[r2SCAN] BaPt2SbAs (space group P21/m), 121Sb Mössbauer spectrum: isomeric shift of Sb referred to InSb = 0.87 mm/s, Sb Mössbauer quadrupole coupling constant e²qQ = -2.90 mm/s, electric field gradient V_zz at Sb = 6.61 ×10²¹ V/m², (V_xx − V_yy)/V_zz at the Sb site = 0.05
[r2SCAN] platinum antimonide (Pt3Sb2) (space group No. 72), 121Sb Mössbauer spectrum: isomeric shift of Sb referred to InSb = 0.22 mm/s, Sb Mössbauer quadrupole coupling constant e²qQ = -5.60 mm/s, electric field gradient V_zz at Sb = 12.8 ×10²¹ V/m², (V_xx − V_yy)/V_zz at the Sb site = 0.26